Calculated properties

Calculations on Mn on Ga's site in InGaZnO4 (P2/m) (Ga and Zn ordered in rows, charge +1, spin 3/2, about Cs symmetry, nucleus: Mn with 5 O at 1.78 to 2.02 Å, part of the defect and with the most spin) with PBEsol on HSE06 geometries yield a spin-up minus spin-down electron count in the atom's Voronoi cell of 2.642 electrons. With a collision-limit estimate on CCSD(T)//PBE0-D3(BJ), we obtain for the gas-phase reaction InH2F → InH2 + F (remark: not checked against measurements) a common logarithm of an upper bound on the high-pressure-limit rate constant in s⁻¹ at 200 °C of -38.0, a common logarithm of an upper bound on the high-pressure-limit rate constant in s⁻¹ at 300 °C of -28.5 and a common logarithm of an upper bound on the high-pressure-limit rate constant in s⁻¹ at 400 °C of -21.8. With LAK on r2SCAN geometries, we obtain for Al-substituted Si3Ge (P-4m2, 12.5% of the Ge sublattice, dopant concentration 1.5×10²¹ cm⁻³) (chemically ordered alloy, periodic neutral impurities, r2SCAN lattice of the undoped host, spin-orbit coupling neglected) (remark: not checked against measurements) a rigid-band Fermi energy measured downward from the valence band edge of the dopant-free host at matched hole density of 0.422 eV and a DOS at the Fermi level in the rigid-band approximation (undoped host, same hole density) of 6e+21 per eV per cm³. With r2SCAN+rVV10, we obtain for cation-deficient wurtzite Zn0.67Mg0.33O with 2.08% of cation sites vacant to compensate Al on 4.17% of cation sites (zero pressure, one Zn29Mg16Al2O48 SQS, single-domain state) (remark: this method missed its lab check) a piezoelectric coefficient d33 of 16.5 pm/V, a piezoelectric coefficient d31 of -7.4 pm/V, a piezoelectric coefficient d15 of -11.1 pm/V and an effective thin-film piezoelectric constant d33,f, clamped in plane, along c of 8.19 pm/V. With ωB97M(2)//PBE0-D3(BJ), we obtain for the gas-phase reaction Zr(NMe2)4 + H2O → Zr(NMe2)3(OH) + HNMe2 (remark: not checked against measurements) a reaction enthalpy at 298 K of -61.7 kJ mol⁻¹. Calculations on c-[C(CCH3)CHCH(O)CHCH]* + O* → c-[C(CCH2)CHCH(O)CHCH]* + OH* on Ru(10-11) with r2SCAN+rVV10//rev-vdW-DF2 (remark: the same calculation in rev-vdW-DF2 missed its lab check) yield an activation barrier from reactants adsorbed at infinite separation of 1.38 eV. Calculations on a freestanding (010)-oriented monoclinic Hf0.5Zr0.5O2 (P21/c) thin film with a thickness of 6 cation layers (hafnium and zirconium occupying alternate planes, 2 HCl added to each face of the 27 Å² cell) with r2SCAN+rVV10 (remark: not checked against measurements) yield a distance between cation planes 1 and 2, counting inward from the surface (average of top and bottom faces) of 2.598 angstrom, a distance between cation planes 2 and 3, counting inward from the surface (average of top and bottom faces) of 2.613 angstrom and a distance between cation planes 3 and 4, counting inward from the surface (average of top and bottom faces) of 2.603 angstrom. With transition-state theory on optB88-vdW//r2SCAN+rVV10, we obtain for the reaction O-H* + Hf(OtBu)4 → O-Hf(OtBu)3* + tBuOH (Hf(OtBu)4 = tetrakis(tert-butoxo)hafnium) at a full inhibitor layer of butylphosphonic acid (bound by BuPO3H2 + OH* → PC4H10O3* + H2O; 3.3 per nm²) on amorphous HfO2 with 6.7 OH/nm² (1.19 nm² slab cell, gas phase at 10 Pa) (remark: not checked against measurements; crowded by its periodic images; from a constrained structure, not a true saddle; one patch of a glass that a learned potential made; other bonds change too; with estimated vibrations) a log10 k_fwd (k_fwd in s⁻¹, adsorbed reactant) at 250 °C of -58.8. Calculations on the reaction Rh(acac)(CO)2(g) + AlI3(g) + 1/2 H2(g) → RhAl(s) + CH3CCC(CH3)O(g) + 2 CO(g) + 3/2 I2(g) + H2O(g) (acac: acetylacetonate) with rev-vdW-DF2 (remark: this method missed its lab check, putting depositions too far uphill) yield an E_elec(products) − E_elec(reactants) of 3.84 eV, a Gibbs free energy change at 200 °C for gaseous reactants and products each at 1 bar of 1.50 eV, a Gibbs free energy change at 300 °C for gaseous reactants and products each at 1 bar of 1.04 eV and a Gibbs free energy change at 400 °C for gaseous reactants and products each at 1 bar of 0.58 eV. With ωB97X-D3(BJ), we obtain for the gas-phase reaction Hf(CH3)2Cp2 + cyclo[OSiH2OSiH2OSiH2] → Hf(OSiH2OSiH2OSiH2CH3)(CH3)Cp2 (second reactant: a molecular model of a siloxane ring of three Si; surface modeled: silica) a singlet TS entropy relative to isolated reactants (T = 298 K, p = 1 bar) of -228.4 J/(mol K) and a ZPE(TS) − ΣZPE(isolated reactants) for the singlet path of 16.8 kJ mol⁻¹. With optB88-vdW//rev-vdW-DF2, we obtain for the reaction C2H6* → C2H5* + H* on Si-terminated IrSi(011) (axes b < a < c) (remark: the same calculation in rev-vdW-DF2 missed its lab check) an E_a from the adsorbed reactant of 1.15 eV and a transition-state energy referenced to the vapor-phase reactant of 0.84 eV. Calculations on the tetragonal (P42/nmc) phase of HfO2 doped with Y on 6.25% of cation sites, with 1.56% of the O sites vacant for charge compensation (zero pressure, one Hf30Y2O63 SQS) with DFT (PBEsol) (remark: the same calculation in r2SCAN+rVV10 missed its lab check) yield an energy relative to the polar o-phase (Pca2_1) of 37.5 meV per formula unit. Calculations on a 3-atom Au cluster on Al(111) (lowest flat-lying form) with r2SCAN+rVV10 yield a shortest Au-Au distance in the cluster of 2.86 angstrom, a distance to the nearest surface Al atom of 2.49 angstrom, a total Hirshfeld spin moment of the cluster of 0.0 μ_B and an energy to detach the cluster from the support with its shape held frozen (positive if bound) of 8.01 eV. With r2SCAN + SOC, we obtain for δ-zirconium dihydride (r2SCAN-relaxed structure) (remark: the lattice has imaginary phonons at 295 K in one or more functionals) a Fermi velocity averaged over the Fermi surface of 2.83 ×10⁵ m/s. With DFT (PBEsol), we obtain for Si-doped zinc-blende GaN (12.5% of cation sites) with 4.17% compensating cation vacancies (zero pressure, one Ga40Si6N48 SQS) (remark: not checked against measurements) an a-axis lattice constant of 4.453 angstrom. With rev-vdW-DF2, we obtain for the reaction BH2N(C(CH3)(NCH(CH3)2))(CH(CH3)2)* → iPr-amd* + BH2* on Co(0001) (iPr-amd: N,N'-diisopropylacetamidinate) a B–N distance in the transition state, breaking bond of 2.39 angstrom, a modulus of the imaginary harmonic frequency of the transition structure on a rigid slab of 168 cm^-1, a q_Bader(ads) at the TS of -0.59 e and a zero-point vibrational energy correction to the forward reaction barrier of -0.08 eV. Calculations on gaseous NCl2⁻ (in loosely held pieces, anion of: nitrogen dichloride) with ωB97M-V//ωB97X-D3(BJ) yield a ground-state 2S + 1 value of 3. Calculations on O-vacancy defect in an a-In-Ga-O film composition of In:Ga = 1:5 (atomic) (avg. over sites) with DFT (r2SCAN) (remark: a learned potential made the glass; not checked against measurements) yield a lowest single-hop barrier, charge +2, vacancy moving of 0.67 eV. Calculations on the reaction Al(CH3CH(CH2)CH3)(dmap)* → Al(dmap)* + CH3CH(CH2)CH3* on Al-terminated θ-CuAl2(001) (dmap: 1-dimethylamino-2-propoxide) with optB88-vdW//rev-vdW-DF2 (remark: the same calculation in rev-vdW-DF2 missed its lab check) yield an E_a from the adsorbed reactant of 0.71 eV. With r2SCAN-D4//ωB97X-D3(BJ), we obtain for the gas-phase ion-pair formation e⁻ + EtCpH → C6H7⁺ (SMILES [CH2]C1=CC=CC1) + CH3⁻ + e⁻ (parent molecule: 1-ethylcyclopentadiene) (remark: not checked against measurements) a minimum energy thermochemically required for the reaction at 0 K of 9.67 eV. Calculations on the gas-phase ion-pair formation e⁻ + CNMe → CN⁻ + CH3⁺ + e⁻ (parent molecule: methyl isocyanide) with B2GP-PLYP-D3(BJ)//ωB97X-D3(BJ) (remark: not checked against measurements) yield a minimum energy thermochemically required for the reaction at 0 K of 10.09 eV. Calculations on Al on Si's site next to interstitial Cr in diamond cubic Si (Fd-3m) (charge 0, spin 5/2, about C3v symmetry, nucleus: Si with 4 Si at 2.36 Å, 4.53 Å from the atom with the most spin, mean of 3 alike) with hybrid DFT (HSE06) (remark: the isotropic part lacks core polarization) yield a ²⁹Si A-tensor principal component of least magnitude of -2.36 MHz, a ²⁹Si hyperfine parameter A_2 (principal values ordered by magnitude) of -2.51 MHz and a largest-magnitude principal component of A(²⁹Si) of -3.02 MHz. With r2SCAN+rVV10, we obtain for wurtzite AlN with Zn on 8.33% of the cation sites and Zr on 8.33% of the cation sites ((0001) film at +2% biaxial strain, one quasi-random Al40Zn4Zr4N48 cell, single domain) a clamped-ion piezoelectric stress constant e33 of -0.42 C/m2, an internal-strain part of the piezoelectric stress constant e33 of 2.65 C/m2 and a C33 (clamped-ion) of 404 GPa. With LAK + Boltzmann transport with a constant mean free path, we obtain for Mg3Ir (P63cm) (r2SCAN-relaxed structure) (remark: the same calculation in r2SCAN missed its lab check; the mean Hall coefficient's sign depends on the scattering that is assumed) an ordinary low-field Hall coefficient R_H for B ∥ a at 295 K (negative for electrons) of 0.275 ×10⁻¹⁰ m³/C, an ordinary Hall resistivity per unit field ρ_H/B at 295 K for weak B along c (negative for electron-like conduction) of 0.163 ×10⁻¹⁰ m³/C and an orientationally averaged weak-field ordinary Hall coefficient at 295 K of 0.237 ×10⁻¹⁰ m³/C.